Simulation summary

gas-phase dissociative electron attachment e⁻ + ReO3(OMe) → ReO3⁻ + OCH3 by B2GP-PLYP-D3(BJ)//ωB97X-D3(BJ) (remark: not checked against measurements) → thermochemical threshold energy at 0 K 1.00 eV
gas-phase negative ion formation via e⁻ + PtBr₂(CO) → PtBr(CO) + Br⁻ by r2SCAN-D4//ωB97X-D3(BJ) (remark: not checked against measurements) → thermochemical threshold energy at 0 K -0.86 eV
gaseous SnHBr3, name: tribromohydridotin by ωB97X-D3(BJ) → Sn-H distance 1.687 Å, Sn-Br distance (center to ligand) 2.432 Å, Br-Sn-Br angle 108 degrees, Br-Sn-H angle 111 degrees
hydroxylated monoclinic ZrO2(-111), with 4.5 bridging OH per nm², bis(ethylcyclopentadienyl)ruthenium adsorbed on a full inhibitor layer of trimethoxy(propyl)silane (bound by Si(nPr)(OMe)3 + H* → SiC5H13O2* + CH4O; 2.3 per nm²), 1.33 nm² cell by transition-state theory on rev-vdW-DF2//r2SCAN+rVV10 (remark: not checked against measurements; with estimated vibrations) → log10 of the rate constant of molecular desorption in s⁻¹ (150 °C) 12.8
gaseous CH4, name: methane by binary-encounter-Bethe (BEB) theory on Hartree-Fock orbitals with an ωB97M-V threshold (remark: not checked against measurements) → electron energy at the peak of the ionization cross section 73 eV
V_O with added H near the a-HfO₂/a-SiO₂ interface, 1.2 Å into the amorphous HfO2 from interface 1 by HSE06 (remark: one site in one model; a metastable level; the glass itself may hold the carrier; the passivant doesn't stay bonded at the defect; includes a wider rearrangement of the stack; this method missed its lab check) → transition level above valence band of amorphous HfO2 (+3/+2) 4.56 eV
Cu2O(100) with 5.6 bridging OH per nm² (a model of copper's native oxide), carrying the product of O-H* + RuO4 → O-RuO3(OH)*, reaction RuO3(OH)* + H2 → RuHO3* + H2O, 1.43 nm² cell by r2SCAN+rVV10 (remark: the precursor's own reaction is doubtful) → length of the new Ru-H bond in the product 1.61 Å
α-quartz SiO₂, (B_Si + C_Si) complex, charge 0, C1 symmetry, local vibrational mode: the 6th highest of 6, in a phonon gap by r2SCAN (remark: its lab check passed, but had no case like this) → isotope shift of the harmonic wavenumber (¹⁰B in place of ¹¹B at the defect's B) 7.0 cm-1